Simulation summary

Compound	Symmetry	System	Theory	Remark	Result	measured
wurtzite GaN	P63mc	Hf on Ga's site, charge +1, no free-carrier scattering, 1e20 defects/cm³, averaged over directions	PBEsol (partly with r2SCAN force constants) + T-matrix and Boltzmann transport	the same calculation in r2SCAN missed its lab check on dopants that give free carriers; the defect's scattering is probably a little low; from a small supercell, whose images affect the defect strongly	phonon heat conductivity at a temperature of 200 K 138 W/m·K; phonon heat conductivity at a temperature of 400 K 81.3 W/m·K; phonon heat conductivity at a temperature of 600 K 59.3 W/m·K	-
3C-SiC	F-43m, No. 216	Te replacing C, q = +1, 1 unpaired spin, defect density 1e20 cm⁻³, without phonon-carrier scattering	r2SCAN + T-matrix and Boltzmann transport	this method missed its lab check on dopants that give free carriers; the defect's scattering is probably a little low; leaves out scattering by the defect's spin or reorientation; may not be converged in the phonon mesh	phonon heat conductivity at a temperature of 200 K 229 W/m·K; phonon heat conductivity at a temperature of 400 K 151 W/m·K; phonon heat conductivity at a temperature of 600 K 113 W/m·K	-
diamond cubic Si	Fd-3m	Mg on Si's site, charge -2, no free-carrier scattering, 1e20 defects/cm³	r2SCAN + T-matrix and Boltzmann transport	this method missed its lab check on dopants that give free carriers	phonon heat conductivity at a temperature of 200 K 134 W/m·K; phonon heat conductivity at a temperature of 400 K 68.9 W/m·K; phonon heat conductivity at a temperature of 600 K 47.4 W/m·K	-
beta-Si3N4	-	H interstitial, charge state +1, free-carrier scattering neglected, defect concentration 1 × 10²⁰ cm⁻³, directionally averaged	PBEsol (partly with r2SCAN force constants) + T-matrix and Boltzmann transport	the same calculation in r2SCAN missed its lab check on dopants that give free carriers; the defect's scattering is probably a little low; this method makes the pure crystal's conductivity far too high	phonon heat conductivity at a temperature of 200 K 237 W/m·K; phonon heat conductivity at a temperature of 400 K 98.1 W/m·K; phonon heat conductivity at a temperature of 600 K 60.9 W/m·K	-
beta-Ga2O3	C2/m, No. 12	Ta replacing Ga, direction-averaged, octahedral Ga position, defect charge +2, N_defect = 1 x 10^20 cm^-3, carrier scattering of phonons omitted	PBEsol (partly with r2SCAN force constants) + T-matrix and Boltzmann transport	the same calculation in r2SCAN missed its lab check on dopants that give free carriers; the defect's scattering is probably a little low	phonon heat conductivity at a temperature of 200 K 18.2 W/m·K; phonon heat conductivity at a temperature of 400 K 9.61 W/m·K; phonon heat conductivity at a temperature of 600 K 6.68 W/m·K	-
zinc-blende GeSi	F-43m	interstitial P, ordered model, charge +1, no free-carrier scattering, 1e20 defects/cm³	HSE06 (partly with r2SCAN force constants) + T-matrix and Boltzmann transport	the same calculation in r2SCAN missed its lab check on dopants that give free carriers; from a small supercell, whose images affect the defect strongly; the real, disordered material conducts heat much less well; rough, as an atom is too loosely held to be harmonic	phonon heat conductivity at a temperature of 200 K 83.4 W/m·K; phonon heat conductivity at a temperature of 400 K 48.2 W/m·K; phonon heat conductivity at a temperature of 600 K 35.6 W/m·K	-
bixbyite In2O3	Ia-3	Pd on In's site, S6-symmetric In site, charge +1, no free-carrier scattering, 1e20 defects/cm³	r2SCAN + T-matrix and Boltzmann transport	this method missed its lab check on dopants that give free carriers; the defect's scattering is probably a little low	phonon heat conductivity at a temperature of 200 K 21.4 W/m·K; phonon heat conductivity at a temperature of 400 K 9.31 W/m·K; phonon heat conductivity at a temperature of 600 K 6.20 W/m·K	-
MgO	Fm-3m	-	PBEsol (partly with r2SCAN force constants) + Boltzmann transport (3- and 4-phonon and isotope scattering)	not checked against measurements	phonon heat conductivity at a temperature of 200 K 88.1 W/m·K; phonon heat conductivity at a temperature of 300 K 54.2 W/m·K; phonon heat conductivity at a temperature of 400 K 38.7 W/m·K; phonon heat conductivity at a temperature of 600 K 23.8 W/m·K	thermal conductivity 36 W/(m K) (cubic)
GaInZnO4	R3m, No. 160	vanadium replacing Ga, ordered cell, q = +2, no phonon-electron scattering, n_def = 1e20 cm⁻³, isotropic average	PBEsol (partly with r2SCAN force constants) + T-matrix and Boltzmann transport	the same calculation in r2SCAN missed its lab check on dopants that give free carriers; the defect's scattering is probably a little low; the real, disordered material conducts heat much less well	phonon heat conductivity at a temperature of 200 K 35.3 W/m·K; phonon heat conductivity at a temperature of 400 K 15.1 W/m·K; phonon heat conductivity at a temperature of 600 K 9.57 W/m·K	-
α-Al2O3	R-3c, No. 167	C replacing O, q = -1, S = 1/2, no electron-phonon scattering, defect density 1e20 cm⁻³, orientational average	r2SCAN + T-matrix and Boltzmann transport	this method missed its lab check on dopants that give free carriers; the defect's scattering is probably a little low; leaves out scattering by the defect's spin or reorientation	phonon heat conductivity at a temperature of 200 K 68.8 W/m·K; phonon heat conductivity at a temperature of 400 K 25.6 W/m·K; phonon heat conductivity at a temperature of 600 K 16.5 W/m·K	-
zinc blende InAs	-	Ge replacing As, N_defect = 1e20 cm^-3, charge state -1, free-carrier scattering omitted	PBEsol (partly with r2SCAN force constants) + T-matrix and Boltzmann transport	the same calculation in r2SCAN missed its lab check on dopants that give free carriers; the defect's scattering is probably a little low; the change in the bonds probably reaches beyond the atoms calculated; the host's gap nearly or wholly closes in this functional	phonon heat conductivity at a temperature of 200 K 29.1 W/m·K; phonon heat conductivity at a temperature of 400 K 12.9 W/m·K; phonon heat conductivity at a temperature of 600 K 7.82 W/m·K	-
zinc blende InP	F-43m, No. 216	vanadium replacing In, 1×10^20 uncharged defects per cm³, each with 2 unpaired electrons	r2SCAN + T-matrix and Boltzmann transport	this method missed its lab check; leaves out scattering by the defect's spin or reorientation	phonon heat conductivity at a temperature of 200 K 47.9 W/m·K; phonon heat conductivity at a temperature of 400 K 26.2 W/m·K; phonon heat conductivity at a temperature of 600 K 17.3 W/m·K	-
C	Fd-3m	interstitial O, neutral, 1e20 defects/cm³	r2SCAN + T-matrix and Boltzmann transport	this method missed its lab check; rough, as an atom is too loosely held to be harmonic	phonon heat conductivity at a temperature of 200 K 1770 W/m·K; phonon heat conductivity at a temperature of 400 K 715 W/m·K; phonon heat conductivity at a temperature of 600 K 543 W/m·K	-
zinc blende GaAs	-	Be replacing Ga, N_defect = 1e20 cm^-3, charge state -1, free-carrier scattering omitted	r2SCAN + T-matrix and Boltzmann transport	this method missed its lab check on dopants that give free carriers; the defect's scattering is probably a little low	phonon heat conductivity at a temperature of 200 K 49.0 W/m·K; phonon heat conductivity at a temperature of 400 K 24.9 W/m·K; phonon heat conductivity at a temperature of 600 K 16.5 W/m·K	-
zinc-blende BP	F-43m	S on P's site, charge +1, no free-carrier scattering, 1e20 defects/cm³	PBEsol (partly with r2SCAN force constants) + T-matrix and Boltzmann transport	the same calculation in r2SCAN missed its lab check on dopants that give free carriers	phonon heat conductivity at a temperature of 200 K 907 W/m·K; phonon heat conductivity at a temperature of 400 K 319 W/m·K; phonon heat conductivity at a temperature of 600 K 192 W/m·K	-
BN	F-43m	-	r2SCAN + Boltzmann transport (3- and 4-phonon and isotope scattering)	only informally compared with measurements	phonon heat conductivity at a temperature of 200 K 1620 W/m·K; phonon heat conductivity at a temperature of 300 K 814 W/m·K; phonon heat conductivity at a temperature of 400 K 602 W/m·K; phonon heat conductivity at a temperature of 600 K 421 W/m·K	thermal conductivity 760 W/(m K) (cubic, 300 K)
zinc blende AlP	-	H replacing P, q = +2, H relaxed off-site, no electron–phonon scattering, defect density 1e20 cm⁻³	HSE06 (partly with r2SCAN force constants) + T-matrix and Boltzmann transport	the same calculation in r2SCAN missed its lab check on dopants that give free carriers; the defect's scattering is probably a little low	phonon heat conductivity at a temperature of 200 K 54.2 W/m·K; phonon heat conductivity at a temperature of 400 K 32.4 W/m·K; phonon heat conductivity at a temperature of 600 K 24.1 W/m·K	-
α-BeO	-	As replacing O, charge state -1, free-carrier scattering neglected, defect concentration 1 × 10²⁰ cm⁻³, directionally averaged	PBEsol (partly with r2SCAN force constants) + T-matrix and Boltzmann transport	the same calculation in r2SCAN missed its lab check on dopants that give free carriers; the defect's scattering is probably a little low; the change in the bonds probably reaches beyond the atoms calculated	phonon heat conductivity at a temperature of 200 K 183 W/m·K; phonon heat conductivity at a temperature of 400 K 118 W/m·K; phonon heat conductivity at a temperature of 600 K 87.8 W/m·K	-
wurtzite AlN	-	Co replacing Al, isotropic average, defect density 1e20 cm-3, -1 charge state, 3 unpaired spins, electron-phonon scattering not included	PBEsol (partly with r2SCAN force constants) + T-matrix and Boltzmann transport	the same calculation in r2SCAN missed its lab check on dopants that give free carriers; the defect's scattering is probably a little low; leaves out scattering by the defect's spin or reorientation	phonon heat conductivity at a temperature of 200 K 225 W/m·K; phonon heat conductivity at a temperature of 400 K 115 W/m·K; phonon heat conductivity at a temperature of 600 K 80.2 W/m·K	-
diamond-cubic Ge	-	substitutional Ta impurity, charge state -1, 2 unpaired electrons, free-carrier scattering neglected, defect concentration 1 × 10²⁰ cm⁻³	HSE06 (partly with r2SCAN force constants) + T-matrix and Boltzmann transport	the same calculation in r2SCAN missed its lab check on dopants that give free carriers; leaves out scattering by the defect's spin or reorientation; from a small supercell, whose images affect the defect strongly	phonon heat conductivity at a temperature of 200 K 48.6 W/m·K; phonon heat conductivity at a temperature of 400 K 28.4 W/m·K; phonon heat conductivity at a temperature of 600 K 20.3 W/m·K	-
cubic BAs	F-43m	W on B's site, charge -1, W relaxed off the site, like an interstitial beside a vacancy, no free-carrier scattering, 1e20 defects/cm³	HSE06 (partly with r2SCAN force constants) + T-matrix and Boltzmann transport	the same calculation in r2SCAN missed its lab check on dopants that give free carriers; rough, as its electronic state depends on the k-points; rough, as it relaxed to another structure than r2SCAN's; that move may be an artifact of one k-point	phonon heat conductivity at a temperature of 200 K 99.2 W/m·K; phonon heat conductivity at a temperature of 400 K 60.3 W/m·K; phonon heat conductivity at a temperature of 600 K 47.7 W/m·K	-
wurtzite ZnO	-	Sc replacing Zn, charge state +1, free-carrier scattering neglected, defect concentration 1 × 10²⁰ cm⁻³, directionally averaged	HSE06 (partly with r2SCAN force constants) + T-matrix and Boltzmann transport	the same calculation in r2SCAN missed its lab check on dopants that give free carriers; the defect's scattering is probably a little low	phonon heat conductivity at a temperature of 200 K 76.8 W/m·K; phonon heat conductivity at a temperature of 400 K 33.6 W/m·K; phonon heat conductivity at a temperature of 600 K 20.6 W/m·K	-
monoclinic HfO2	-	F replacing O, 3-fold O site, q = -1, 1e20 cm⁻³ defects, no phonon-carrier scattering, isotropic average	PBEsol (partly with r2SCAN force constants) + T-matrix and Boltzmann transport	the same calculation in r2SCAN missed its lab check on dopants that give free carriers; the defect's scattering is probably a little low; the change in the bonds probably reaches beyond the atoms calculated; the host's anharmonic force constants fit less well than usual; sensitive to a small gap between the defect's levels	phonon heat conductivity at a temperature of 200 K 16.8 W/m·K; phonon heat conductivity at a temperature of 400 K 8.46 W/m·K; phonon heat conductivity at a temperature of 600 K 5.86 W/m·K	-